DFT results

| compound | symmetry | case | theory | remark | result |
|---|---|---|---|---|---|
| Hf2PbC | #194 | (11-20) surface plane, 6.7 Å slab | DFT (r2SCAN) | - | surface formation energy 2.0 J/m² |
| hexagonal TaSi2 | - | - | MGGAC | - | density of states N(E) averaged over approximately EF ± 0.4 eV 0.271 states/eV per atom |
| LaOsGe3 | I4mm | - | r2SCAN+D3(BJ) | - | density of states N(E) averaged over approximately EF ± 0.2 eV 0.366 states/eV per atom |
| RhCu4Zn5 | #123 | - | r2SCAN+SOC | doubtful: it includes the strain energy of another functional's geometry | heat of formation -0.2 eV/atom |
| CoPt4Cu5 | #2 | - | r2SCAN+rVV10 | - | density of states N(E) averaged over approximately EF ± 0.2 eV 0.569 states/eV per atom; spin polarisation in the vicinity of the Fermi level -28.73 %; highest spin magnetic moment among all atomic sites 2.270 μB |
| Ir2Al3 | #164 | neutral Va(Ir), supercell size: 45 atoms | DFT (r2SCAN) | - | average nearest-neighbor outward relaxation at the defect site 0.060 Å; largest atomic shift in the host crystal 0.224 Å |
| Ge3P4 | #215 | Si(Ge), site fraction 1/24 | DFT-PBEsol | - | substitution energy E_sub -0.4 eV |
| Ca3Pt2In3 | #189 | - | r2SCAN+SOC | - | density of states N(E) averaged over approximately EF ± 0.2 eV 0.538 states/eV per atom |